DFT results

BaPd6Ge4 (P-6m2)
functional: r²SCAN
cell parameter a: 7.289 angstrom
unit cell dimension c: 4.137 angstrom